First-principles data

Lu2BC2 (I4/mmm, #139) | PBE | ΔHf: -0.48 eV/atom